Relaxed structures from a DFT study of atomic Cl adsorbed on Ni-terminated δ-Ni2Si(100) (axes b < a < c) precovered with 2.9 PF3 per nm²

They can include metastable forms and reference structures, such as a clean host or a free molecule. Learned potentials proposed many of the starting structures, and made any amorphous part.

A slab (ClF9Ni48P3Si24), relaxed in rev-vdW-DF2 with the first 32 atoms held:
85
Lattice="10.2355 0 0 -0.551 10.2207 0 0 0 22.5" pbc="T T F"
Ni 0.311 1.679 6
Ni 7.85 4.234 6
Ni 5.154 6.789 6
Ni 2.457 9.344 6
Ni 4.737 0.949 6.646
Ni 2.041 3.504 6.646
Ni 9.58 6.059 6.646
Ni 6.883 8.614 6.646
Si 9.008 0.055 6.872
Si 6.311 2.61 6.872
Si 3.615 5.165 6.872
Si 0.918 7.72 6.872
Si 2.542 1.332 7.232
Si -0.155 3.887 7.232
Si 7.384 6.443 7.232
Si 4.687 8.998 7.232
Ni 8.507 2.226 7.459
Ni 5.81 4.782 7.459
Ni 3.114 7.337 7.459
Ni 0.417 9.892 7.459
Ni 6.777 0.401 8.104
Ni 4.081 2.956 8.104
Ni 1.384 5.511 8.104
Ni 8.923 8.067 8.104
Ni 0.762 2.154 8.508
Ni 8.3 4.709 8.508
Ni 5.604 7.264 8.508
Ni 2.907 9.819 8.508
Ni 9.268 0.329 9.154
Ni 6.571 2.884 9.154
Ni 3.874 5.439 9.154
Ni 1.178 7.994 9.154
Si 4.998 1.222 9.314
Si 2.299 3.778 9.314
Si 9.833 6.327 9.298
Si 7.137 8.882 9.299
Si 8.721 2.467 9.795
Si 6.023 5.007 9.791
Si 3.342 7.563 9.794
Si 0.646 10.134 9.778
Ni 2.775 1.578 9.905
Ni 0.075 4.129 9.903
Ni 7.618 6.689 9.901
Ni 4.917 9.24 9.904
Ni 9.34 8.507 10.549
Ni 7.189 0.818 10.567
Ni 4.47 3.367 10.569
Ni 1.779 5.945 10.566
Ni 0.34 1.723 11.053
Ni 7.874 4.288 11.069
Ni 5.208 6.818 11.068
Ni 2.5 9.376 11.052
Ni 4.736 0.917 11.532
Ni 2.009 3.499 11.532
Ni 9.54 6.056 11.515
Ni 6.883 8.576 11.517
Si 8.96 0.009 12.115
Si 0.875 7.668 12.112
Si 2.527 1.316 12.196
Ni 8.483 2.223 12.241
Si 6.238 2.52 12.243
Si -0.174 3.898 12.228
Ni 5.75 4.72 12.226
Si 3.527 5.085 12.244
Si 7.325 6.38 12.237
Ni 3.112 7.312 12.24
Si 4.7 8.98 12.229
Ni 0.4 9.872 12.225
Ni 8.912 8.052 12.906
Ni 6.791 0.35 12.954
Ni 4.025 2.897 12.958
Ni 1.33 5.522 12.952
Cl 7.758 6.842 14.436
P 7.089 0.235 15.014
P 3.757 2.606 14.995
P 1.203 5.809 15.012
F 0.75 7.224 15.545
F 7.977 10.081 15.543
F 4.023 1.161 15.578
F 2.301 2.792 15.584
F 6.881 1.536 15.884
F 0.244 4.926 15.897
F 2.517 5.674 15.877
F 5.711 9.447 15.897
F 4.548 3.438 16.071

A slab (ClF9Ni48P3Si24), relaxed in rev-vdW-DF2 with the first 32 atoms held:
85
Lattice="10.2355 0 0 -0.551 10.2207 0 0 0 22.5" pbc="T T F"
Ni 0.311 1.679 6
Ni 7.85 4.234 6
Ni 5.154 6.789 6
Ni 2.457 9.344 6
Ni 4.737 0.949 6.646
Ni 2.041 3.504 6.646
Ni 9.58 6.059 6.646
Ni 6.883 8.614 6.646
Si 9.008 0.055 6.872
Si 6.311 2.61 6.872
Si 3.615 5.165 6.872
Si 0.918 7.72 6.872
Si 2.542 1.332 7.232
Si -0.155 3.887 7.232
Si 7.384 6.443 7.232
Si 4.687 8.998 7.232
Ni 8.507 2.226 7.459
Ni 5.81 4.782 7.459
Ni 3.114 7.337 7.459
Ni 0.417 9.892 7.459
Ni 6.777 0.401 8.104
Ni 4.081 2.956 8.104
Ni 1.384 5.511 8.104
Ni 8.923 8.067 8.104
Ni 0.762 2.154 8.508
Ni 8.3 4.709 8.508
Ni 5.604 7.264 8.508
Ni 2.907 9.819 8.508
Ni 9.268 0.329 9.154
Ni 6.571 2.884 9.154
Ni 3.874 5.439 9.154
Ni 1.178 7.994 9.154
Si 4.991 1.217 9.287
Si 2.293 3.782 9.324
Si 9.844 6.326 9.324
Si 7.137 8.882 9.286
Si 8.754 2.487 9.732
Si 6.04 5.02 9.796
Si 3.339 7.574 9.794
Si 0.642 10.134 9.796
Ni 2.772 1.581 9.907
Ni 0.08 4.135 9.937
Ni 7.62 6.686 9.907
Ni 4.928 9.252 9.896
Ni 7.248 0.898 10.574
Ni 4.464 3.396 10.556
Ni 1.792 5.942 10.57
Ni 9.341 8.473 10.557
Ni 5.195 6.839 11.05
Ni 2.505 9.388 11.049
Ni 0.256 1.719 11.083
Ni 7.893 4.181 11.083
Ni 4.749 0.915 11.503
Ni 2.012 3.471 11.547
Ni 9.548 6.029 11.547
Ni 6.849 8.624 11.503
Si 8.967 0.007 12.039
Si 6.265 2.566 12.039
Si 2.532 1.312 12.214
Ni 5.784 4.77 12.231
Si 3.544 5.079 12.21
Si 7.364 6.431 12.214
Ni 3.093 7.315 12.229
Si 0.836 7.645 12.21
Si 4.683 8.993 12.231
Ni 0.407 9.865 12.231
Si -0.171 3.87 12.268
Ni 8.492 2.211 12.585
Ni 4.087 2.884 12.929
Ni 8.851 8.069 12.929
Ni 6.762 0.385 12.972
Ni 1.365 5.491 12.964
Cl 7.813 1.494 14.633
P 4.112 2.477 14.972
P 1.529 5.664 15.032
P 8.442 8.072 14.972
F 4.516 1.023 15.431
F 6.968 8.396 15.431
F 2.944 5.437 15.695
F 1.227 7.066 15.696
F 2.753 2.575 15.769
F 8.614 6.72 15.769
F 5.025 3.293 15.957
F 0.675 4.763 15.998
F 9.207 9.028 15.956

A slab (ClF9Ni48P3Si24), relaxed in rev-vdW-DF2 with the first 32 atoms held:
85
Lattice="10.2355 0 0 -0.551 10.2207 0 0 0 22.5" pbc="T T F"
Ni 0.311 1.679 6
Ni 7.85 4.234 6
Ni 5.154 6.789 6
Ni 2.457 9.344 6
Ni 4.737 0.949 6.646
Ni 2.041 3.504 6.646
Ni 9.58 6.059 6.646
Ni 6.883 8.614 6.646
Si 9.008 0.055 6.872
Si 6.311 2.61 6.872
Si 3.615 5.165 6.872
Si 0.918 7.72 6.872
Si 2.542 1.332 7.232
Si -0.155 3.887 7.232
Si 7.384 6.443 7.232
Si 4.687 8.998 7.232
Ni 8.507 2.226 7.459
Ni 5.81 4.782 7.459
Ni 3.114 7.337 7.459
Ni 0.417 9.892 7.459
Ni 6.777 0.401 8.104
Ni 4.081 2.956 8.104
Ni 1.384 5.511 8.104
Ni 8.923 8.067 8.104
Ni 0.762 2.154 8.508
Ni 8.3 4.709 8.508
Ni 5.604 7.264 8.508
Ni 2.907 9.819 8.508
Ni 9.268 0.329 9.154
Ni 6.571 2.884 9.154
Ni 3.874 5.439 9.154
Ni 1.178 7.994 9.154
Si 9.826 6.323 9.214
Si 5 1.223 9.338
Si 2.304 3.777 9.335
Si 7.138 8.892 9.337
Si 3.362 7.599 9.721
Si 8.732 2.463 9.798
Si 6.025 5.013 9.804
Si 0.649 10.136 9.776
Ni 2.775 1.578 9.928
Ni 0.095 4.147 9.883
Ni 7.606 6.69 9.884
Ni 4.927 9.248 9.931
Ni 7.193 0.811 10.575
Ni 4.47 3.378 10.577
Ni 1.916 6.001 10.635
Ni 9.309 8.535 10.559
Ni 0.363 1.732 11.04
Ni 7.879 4.258 11.076
Ni 5.096 6.824 11.056
Ni 2.523 9.326 11.058
Ni 9.565 6.049 11.386
Ni 4.722 0.933 11.564
Ni 1.987 3.541 11.574
Ni 6.876 8.544 11.575
Si 0.92 7.715 11.916
Si 2.533 1.347 12.239
Ni 8.49 2.165 12.236
Si 6.243 2.533 12.249
Si -0.209 3.862 12.187
Ni 5.764 4.748 12.234
Si 3.521 5.117 12.197
Si 7.342 6.393 12.186
Si 4.692 8.988 12.244
Ni 0.404 9.892 12.218
Si 8.397 10.145 12.192
Ni 3.105 7.331 12.601
Ni 8.991 7.869 12.943
Ni 6.779 0.359 12.98
Ni 4.029 2.953 12.972
Ni 1.134 5.566 12.987
Cl -0.286 6.554 14.526
P 3.36 7.406 14.668
P 7.08 0.432 15.04
P 3.744 2.938 15.028
F 4.839 7.296 15.206
F 2.893 8.689 15.448
F 2.311 3.3 15.58
F 2.734 6.319 15.625
F 7.912 10.135 15.601
F 7.074 1.846 15.745
F 3.953 1.594 15.827
F 4.592 3.89 15.955
F 5.593 9.899 16.058

A slab (ClF9Ni48P3Si24), relaxed in rev-vdW-DF2 with the first 32 atoms held:
85
Lattice="10.2355 0 0 -0.551 10.2207 0 0 0 22.5" pbc="T T F"
Ni 0.311 1.679 6
Ni 7.85 4.234 6
Ni 5.154 6.789 6
Ni 2.457 9.344 6
Ni 4.737 0.949 6.646
Ni 2.041 3.504 6.646
Ni 9.58 6.059 6.646
Ni 6.883 8.614 6.646
Si 9.008 0.055 6.872
Si 6.311 2.61 6.872
Si 3.615 5.165 6.872
Si 0.918 7.72 6.872
Si 2.542 1.332 7.232
Si -0.155 3.887 7.232
Si 7.384 6.443 7.232
Si 4.687 8.998 7.232
Ni 8.507 2.226 7.459
Ni 5.81 4.782 7.459
Ni 3.114 7.337 7.459
Ni 0.417 9.892 7.459
Ni 6.777 0.401 8.104
Ni 4.081 2.956 8.104
Ni 1.384 5.511 8.104
Ni 8.923 8.067 8.104
Ni 0.762 2.154 8.508
Ni 8.3 4.709 8.508
Ni 5.604 7.264 8.508
Ni 2.907 9.819 8.508
Ni 9.268 0.329 9.154
Ni 6.571 2.884 9.154
Ni 3.874 5.439 9.154
Ni 1.178 7.994 9.154
Si 4.994 1.219 9.314
Si 2.302 3.776 9.328
Si 9.837 6.332 9.307
Si 7.138 8.886 9.311
Si 0.672 10.148 9.725
Si 8.738 2.462 9.786
Si 6.032 5.031 9.793
Si 3.329 7.568 9.791
Ni 2.775 1.58 9.922
Ni 0.073 4.123 9.912
Ni 7.632 6.706 9.9
Ni 4.917 9.243 9.912
Ni 7.186 0.836 10.552
Ni 4.488 3.372 10.562
Ni 1.777 5.911 10.559
Ni 9.409 8.601 10.599
Ni 7.871 4.277 11.048
Ni 0.352 1.609 11.068
Ni 5.194 6.85 11.058
Ni 2.409 9.369 11.089
Ni 4.719 0.889 11.534
Ni 2.001 3.453 11.549
Ni 9.548 6.039 11.52
Ni 6.85 8.613 11.535
Si 6.25 2.551 12.123
Si 0.845 7.659 12.145
Si 8.417 10.215 12.139
Si 2.538 1.299 12.247
Ni 8.483 2.204 12.21
Si -0.178 3.862 12.223
Ni 5.765 4.767 12.226
Si 3.517 5.061 12.225
Si 7.353 6.431 12.22
Ni 3.071 7.27 12.197
Si 4.618 8.94 12.257
Ni 0.413 9.874 12.632
Ni 6.771 0.382 12.923
Ni 4.076 2.904 12.948
Ni 1.316 5.485 12.949
Ni 8.858 8.011 12.887
Cl 5.097 9.389 14.459
P 0.404 9.997 14.703
P 4.348 2.923 15.01
P 1.043 5.513 15.005
F 0.62 1.15 15.397
F 9.853 5.928 15.549
F 9.623 9.096 15.525
F 1.706 9.619 15.501
F 5.758 2.516 15.591
F 1.215 4.185 15.84
F 4.198 4.301 15.768
F 1.907 6.471 15.91
F 3.459 2.044 15.97

A slab (ClF9Ni48P3Si24), relaxed in rev-vdW-DF2 with the first 32 atoms held:
85
Lattice="10.2355 0 0 -0.551 10.2207 0 0 0 22.5" pbc="T T F"
Ni 0.311 1.679 6
Ni 7.85 4.234 6
Ni 5.154 6.789 6
Ni 2.457 9.344 6
Ni 4.737 0.949 6.646
Ni 2.041 3.504 6.646
Ni 9.58 6.059 6.646
Ni 6.883 8.614 6.646
Si 9.008 0.055 6.872
Si 6.311 2.61 6.872
Si 3.615 5.165 6.872
Si 0.918 7.72 6.872
Si 2.542 1.332 7.232
Si -0.155 3.887 7.232
Si 7.384 6.443 7.232
Si 4.687 8.998 7.232
Ni 8.507 2.226 7.459
Ni 5.81 4.782 7.459
Ni 3.114 7.337 7.459
Ni 0.417 9.892 7.459
Ni 6.777 0.401 8.104
Ni 4.081 2.956 8.104
Ni 1.384 5.511 8.104
Ni 8.923 8.067 8.104
Ni 0.762 2.154 8.508
Ni 8.3 4.709 8.508
Ni 5.604 7.264 8.508
Ni 2.907 9.819 8.508
Ni 9.268 0.329 9.154
Ni 6.571 2.884 9.154
Ni 3.874 5.439 9.154
Ni 1.178 7.994 9.154
Si 9.826 6.323 9.213
Si 5.002 1.225 9.339
Si 2.305 3.779 9.334
Si 7.139 8.891 9.333
Si 3.363 7.599 9.72
Si 8.73 2.463 9.8
Si 6.022 5.011 9.808
Si 0.648 10.136 9.776
Ni 2.776 1.579 9.921
Ni 0.095 4.147 9.881
Ni 7.605 6.688 9.882
Ni 4.928 9.248 9.927
Ni 7.193 0.808 10.576
Ni 4.469 3.378 10.583
Ni 1.92 6 10.638
Ni 9.307 8.533 10.559
Ni 0.363 1.732 11.04
Ni 7.874 4.258 11.078
Ni 5.092 6.821 11.062
Ni 2.521 9.327 11.056
Ni 9.564 6.047 11.385
Ni 4.724 0.933 11.564
Ni 1.986 3.543 11.571
Ni 6.878 8.538 11.568
Si 0.921 7.714 11.914
Si 2.529 1.342 12.224
Ni 8.488 2.164 12.231
Si 10.025 3.863 12.183
Ni 5.759 4.744 12.244
Si 3.518 5.116 12.215
Si 7.342 6.388 12.185
Si 4.692 8.985 12.234
Ni 0.4 9.889 12.22
Si 8.394 10.142 12.197
Si 6.239 2.53 12.283
Ni 3.106 7.335 12.608
Ni 8.995 7.863 12.944
Ni 6.776 0.349 12.975
Ni 4.016 2.942 12.98
Ni 1.135 5.568 12.989
Cl -0.277 6.552 14.531
P 3.314 7.497 14.676
P 7.092 0.259 15.027
P 3.605 2.883 15.016
F 4.783 7.583 15.256
F 2.69 8.745 15.4
F 2.27 3.565 15.51
F 7.351 9.256 15.606
F 7.929 1.416 15.7
F 3.401 1.492 15.726
F 2.8 6.376 15.658
F 5.893 0.238 16.051
F 4.596 3.531 16.057

A slab (F9Ni48P3Si24), relaxed in rev-vdW-DF2 with the first 32 atoms held:
84
Lattice="10.2355 0 0 -0.551 10.2207 0 0 0 22.5" pbc="T T F"
Ni 0.311 1.679 6
Ni 7.85 4.234 6
Ni 5.154 6.789 6
Ni 2.457 9.344 6
Ni 4.737 0.949 6.646
Ni 2.041 3.504 6.646
Ni 9.58 6.059 6.646
Ni 6.883 8.614 6.646
Si 9.008 0.055 6.872
Si 6.311 2.61 6.872
Si 3.615 5.165 6.872
Si 0.918 7.72 6.872
Si 2.542 1.332 7.232
Si -0.155 3.887 7.232
Si 7.384 6.443 7.232
Si 4.687 8.998 7.232
Ni 8.507 2.226 7.459
Ni 5.81 4.782 7.459
Ni 3.114 7.337 7.459
Ni 0.417 9.892 7.459
Ni 6.777 0.401 8.104
Ni 4.081 2.956 8.104
Ni 1.384 5.511 8.104
Ni 8.923 8.067 8.104
Ni 0.762 2.154 8.508
Ni 8.3 4.709 8.508
Ni 5.604 7.264 8.508
Ni 2.907 9.819 8.508
Ni 9.268 0.329 9.154
Ni 6.571 2.884 9.154
Ni 3.874 5.439 9.154
Ni 1.178 7.994 9.154
Si 4.995 1.218 9.303
Si 2.299 3.779 9.32
Si 9.84 6.332 9.32
Si 7.138 8.886 9.303
Si 8.736 2.468 9.782
Si 6.031 5.014 9.795
Si 3.332 7.567 9.794
Si 0.637 10.125 9.795
Ni 2.773 1.578 9.906
Ni 0.078 4.133 9.921
Ni 7.617 6.687 9.906
Ni 4.918 9.241 9.903
Ni 7.199 0.846 10.531
Ni 4.496 3.377 10.574
Ni 1.787 5.937 10.571
Ni 9.32 8.504 10.574
Ni 0.347 1.718 11.055
Ni 7.888 4.272 11.055
Ni 5.184 6.824 11.051
Ni 2.49 9.377 11.051
Ni 4.718 0.92 11.518
Ni 2.03 3.485 11.542
Ni 9.562 6.047 11.542
Ni 6.855 8.593 11.517
Si 2.529 1.317 12.219
Ni 8.486 2.204 12.241
Si 6.251 2.542 12.184
Si -0.16 3.882 12.241
Ni 5.79 4.761 12.245
Si 3.553 5.086 12.212
Si 7.37 6.429 12.219
Ni 3.085 7.307 12.236
Si 0.843 7.655 12.213
Si 4.664 8.973 12.224
Ni 0.397 9.871 12.245
Si 8.393 10.211 12.184
Ni 6.738 0.36 12.86
Ni 4.064 2.898 12.959
Ni 1.363 5.489 12.969
Ni 8.865 8.047 12.959
P 4.224 2.514 14.994
P 1.478 5.611 15.04
P 8.474 8.186 14.994
F 4.859 1.125 15.412
F 7.052 8.745 15.412
F 2.874 5.362 15.741
F 1.155 6.99 15.741
F 2.932 2.435 15.897
F 5.104 3.435 15.921
F 8.464 6.891 15.897
F 9.345 9.114 15.922
F 0.598 4.682 15.96
